## HfO2 monovacancy (3-fold coordinated site, Δμ(O) = −2 eV)
HSE results
thermal ionisation energy of the first trapped electron: 2.10 eV
first-electron relaxation energy: 1.28 eV
U value of the defect: 0.515 eV
binding energy: 0.000 eV